{"compound": "Ge dangling bond (backed by two Ge and one Si) with added OH near the interface of SiO2 on relaxed Si0.25Ge0.75(001)", "system": "located in Si0.25Ge0.75, interface 2 at a distance of 0.5 Å", "method": "HISS", "remark": "one site in one model; the site was built around H, so may be tight; a lower structure may be missing; not checked against measurements", "binding energy (positive if bound) relative to a free OH radical (charge 0 before and after) [eV]": 3.80, "binding energy (positive if bound) relative to a free OH radical (Fermi level at the VBM of Si0.25Ge0.75) [eV]": 3.80, "binding energy (positive if bound) relative to a free OH radical (Fermi level at mid-gap of Si0.25Ge0.75) [eV]": 3.55, "binding energy (positive if bound) relative to a free OH radical (Fermi level at the CBM of Si0.25Ge0.75) [eV]": 3.00}
{"compound": "Ge_3≡Ge• plus OH near the Ge(001) interface with HfO2", "system": "interface 1 (HfO2 on the upper Ge(001) face), 0.4 Å into the Ge", "method": "HSE06 hybrid DFT", "remark": "one site in one model; the site was built around H, so may be tight; a lower structure may be missing; the passivant also bonds to other atoms; includes a wider rearrangement of the stack; not checked against measurements", "binding energy (positive if bound) relative to a free OH radical (charge 0 before and after) [eV]": 3.31, "binding energy (positive if bound) relative to a free OH radical (Fermi level at the VBM of Ge) [eV]": 3.31, "binding energy (positive if bound) relative to a free OH radical (Fermi level at mid-gap of Ge) [eV]": 3.05, "binding energy (positive if bound) relative to a free OH radical (Fermi level at the CBM of Ge) [eV]": 2.72}